Rb2Hg2CdSe4 (C2/m) | r2SCAN+rVV10 | electrons per atom (filled shells, Rb 4p): 6.0 | band centre from the valence band top (filled shells, Rb 4p): -10.90 eV | electrons per atom (filled shells, Hg 5d): 10 | band centre from the valence band top (filled shells, Hg 5d): -6.56 eV | electrons per atom (filled shells, Cd 4d): 10 | band centre from the valence band top (filled shells, Cd 4d): -8.28 eV
Y6Te2Se (C2/m) | r2SCAN+rVV10 | electrons per atom (filled shells, Se 4p): 4.5 | band centre from the Fermi level (filled shells, Se 4p): -5.10 eV
Ba4Bi2N (I4/mmm, #139) | r2SCAN+rVV10 | electrons per atom (filled shells, N 2p): 4.5 | band centre from the Fermi level (filled shells, N 2p): -1.46 eV
C17H13BrN4O2 (P-1, #2) | r2SCAN+rVV10 | electrons per atom (filled shells, C 2p): 2.7 | band centre from the valence band top (filled shells, C 2p): -5.16 eV | electrons per atom (filled shells, H 1s): 0.7 | band centre from the valence band top (filled shells, H 1s): -5.46 eV | electrons per atom (filled shells, O 2p): 4.6 | band centre from the valence band top (filled shells, O 2p): -3.14 eV
C12H15ClN2O2S (P-1, #2) | r2SCAN+rVV10 | electrons per atom (filled shells, N 2p): 3.7 | band centre from the valence band top (filled shells, N 2p): -5.25 eV | electrons per atom (filled shells, S 3p): 3.9 | band centre from the valence band top (filled shells, S 3p): -2.63 eV | electrons per atom (filled shells, Cl 3p): 5.1 | band centre from the valence band top (filled shells, Cl 3p): -2.93 eV
Cr3NiP2 (Pmc21) | r²SCAN | electrons per atom (filled shells, Cr 3d): 5.2 | band centre from the Fermi level (filled shells, Cr 3d): -2.34 eV | electrons per atom (filled shells, Ni 3d): 8.8 | band centre from the Fermi level (filled shells, Ni 3d): -2.74 eV | electrons per atom (filled shells, P 3p): 3.8 | band centre from the Fermi level (filled shells, P 3p): -5.25 eV
Nb3SeI3Br4 (P3m1, #156) | r2SCAN+rVV10 | electrons per atom (filled shells, Br 4p): 5.2 | band centre from the valence band top (filled shells, Br 4p): -3.81 eV
La2AgCuO2Te2 (P-4m2) | r²SCAN | electrons per atom (filled shells, Cu 3d): 9.9 | band centre from the valence band top (filled shells, Cu 3d): -2.01 eV | electrons per atom (filled shells, O 2p): 4.7 | band centre from the valence band top (filled shells, O 2p): -3.86 eV | electrons per atom (filled shells, Te 5s): 1.7 | band centre from the valence band top (filled shells, Te 5s): -11.45 eV
Gd2GeO5 (C2/c, #15) | r²SCAN | electrons per atom (filled shells, Gd 5d): 1.1 | band centre from the valence band top (filled shells, Gd 5d): -2.23 eV | electrons per atom (filled shells, Gd 4f): 7.1 | band centre from the valence band top (filled shells, Gd 4f): -2.02 eV | electrons per atom (filled shells, Ge 4s): 0.5 | band centre from the valence band top (filled shells, Ge 4s): -6.48 eV
C6H18Cl2CoN18O4 (P1, #1) | r2SCAN+rVV10 | electrons per atom (filled shells, N 2p): 3.3 | band centre from the valence band top (filled shells, N 2p): -6.60 eV | electrons per atom (filled shells, H 1s): 0.5 | band centre from the valence band top (filled shells, H 1s): -8.84 eV | electrons per atom (filled shells, Cl 3p): 3.5 | band centre from the valence band top (filled shells, Cl 3p): -4.27 eV
C9H10NO9Sm (P-1, #2) | r2SCAN+rVV10 | electrons per atom (filled shells, C 2p): 2.4 | band centre from the valence band top (filled shells, C 2p): -5.43 eV | electrons per atom (filled shells, O 2p): 4.7 | band centre from the valence band top (filled shells, O 2p): -3.84 eV
Sc2CuAu2ZnAl2 (P-4m2, #115) | r²SCAN | electrons per atom (filled shells, Zn 3d): 9.9 | band centre from the Fermi level (filled shells, Zn 3d): -7.95 eV | electrons per atom (filled shells, Al 3p): 2.9 | band centre from the Fermi level (filled shells, Al 3p): -3.48 eV
Ga4Al2Sn (P-1, #2) | r²SCAN | electrons per atom (filled shells, Ga 4s): 1.2 | band centre from the Fermi level (filled shells, Ga 4s): -5.70 eV | electrons per atom (filled shells, Ga 4p): 2.0 | band centre from the Fermi level (filled shells, Ga 4p): -4.08 eV | electrons per atom (filled shells, Al 3p): 1.9 | band centre from the Fermi level (filled shells, Al 3p): -4.84 eV
Na2Ag2CdCl6 (C2/m, #12) | r²SCAN | electrons per atom (filled shells, Ag 4d): 9.9 | band centre from the valence band top (filled shells, Ag 4d): -1.56 eV | electrons per atom (filled shells, Cd 4d): 10 | band centre from the valence band top (filled shells, Cd 4d): -7.49 eV | electrons per atom (filled shells, Cl 3p): 5.7 | band centre from the valence band top (filled shells, Cl 3p): -2.49 eV
Rb2Pa2PuTe6 (C2/m, #12) | r2SCAN+rVV10 | electrons per atom (filled shells, Rb 4p): 6.0 | band centre from the Fermi level (filled shells, Rb 4p): -12.51 eV | electrons per atom (filled shells, Pa 6d): 2.4 | electrons per atom (filled shells, Pa 5f): 1.8 | band centre from the Fermi level (filled shells, Pa 5f): -1.11 eV | electrons per atom (filled shells, Pu 6d): 1.8
ScIrSn2 (Cmcm, #63) | r²SCAN | electrons per atom (filled shells, Sc 3d): 1.8 | band centre from the Fermi level (filled shells, Sc 3d): -2.47 eV | electrons per atom (filled shells, Ir 5d): 8.2 | band centre from the Fermi level (filled shells, Ir 5d): -3.41 eV | electrons per atom (filled shells, Sn 5s): 1.3 | band centre from the Fermi level (filled shells, Sn 5s): -8.62 eV
Ag6Au3Sn (P21/m, #11) | r²SCAN | electrons per atom (filled shells, Sn 5p): 3.0 | band centre from the Fermi level (filled shells, Sn 5p): -3.55 eV
Sr2NiIr3Ga4 (P-4m2, #115) | r²SCAN | electrons per atom (filled shells, Ga 4p): 2.2 | band centre from the Fermi level (filled shells, Ga 4p): -3.23 eV
In2MoO4(TeO3)2 (P21/c, #14) | r2SCAN+rVV10 | electrons per atom (filled shells, In 5s): 0.5 | band centre from the valence band top (filled shells, In 5s): -5.43 eV | electrons per atom (filled shells, In 5p): 0.7 | band centre from the valence band top (filled shells, In 5p): -3.86 eV | electrons per atom (filled shells, Mo 4d): 3.4 | band centre from the valence band top (filled shells, Mo 4d): -4.22 eV
TiW(PO4)3 (R3c, #161) | r2SCAN+U | electrons per atom (filled shells, O 2p): 5.0 | band centre from the valence band top (filled shells, O 2p): -4.57 eV
BiRuSbO6 (P-31c, #163) | r²SCAN | electrons per atom (filled shells, Bi 6s): 1.8 | band centre from the valence band top (filled shells, Bi 6s): -9.74 eV | electrons per atom (filled shells, Bi 6p): 1.2 | band centre from the valence band top (filled shells, Bi 6p): -5.56 eV | electrons per atom (filled shells, Ru 4d): 5.9 | band centre from the valence band top (filled shells, Ru 4d): -3.84 eV
ordered LaNiGe0.5Si0.5 (P-6m2, #187) | r²SCAN | electrons per atom (filled shells, La 5d): 2.1 | band centre from the Fermi level (filled shells, La 5d): -2.23 eV | electrons per atom (filled shells, La 4f): 0.2 | band centre from the Fermi level (filled shells, La 4f): -1.41 eV | electrons per atom (filled shells, Ni 3d): 8.9 | band centre from the Fermi level (filled shells, Ni 3d): -1.75 eV
C16H12O5S (P-1) | r2SCAN+rVV10 | electrons per atom (filled shells, S 3p): 1.6 | band centre from the valence band top (filled shells, S 3p): -8.05 eV
AlH2P3O10·2H2O (P2/c) | r2SCAN+rVV10 | electrons per atom (filled shells, O 2p): 5.0 | band centre from the valence band top (filled shells, O 2p): -3.01 eV